Simulation summary

Formula & Space group & Case & Theory & Calculated E_g [eV] & experiment \\
\hline
Ga4AsSb3 & Pmm2 & on the lattice of In4AsSb3 & HSE06 & 0.00 & unstrained GaAs0.25Sb0.75 (alloy, F-43m): band gap 0.68 eV (polycrystal, 300 K, optical) \\